delafossite AgRhO₂, Agᵢ defect
functional: r2SCAN with HSE06 band edges
number of unpaired spins in charge state +1: 0.00
number of unpaired spins in charge state 0: 1

ZrMo₂O₈ [C2/m], Zrᵢ defect
functional: r2SCAN+rVV10 with HSE06 band edges
number of unpaired spins in charge state +4: 0.00
number of unpaired spins in charge state +3: 1
number of unpaired spins in charge state +2: 0.00
number of unpaired spins in charge state +1: 3

Ca₆HfO₈ [Fm3̄m], Ca_Hf defect
functional: r2SCAN with HSE06 band edges
remark: further charges may be stable
number of unpaired spins in charge state -1: 1
number of unpaired spins in charge state -2: 0.00

Li₈N₂Te [I4₁md], Liᵢ defect
functional: r2SCAN with HSE06 band edges
number of unpaired spins in charge state +1: 0.00
number of unpaired spins in charge state 0: 1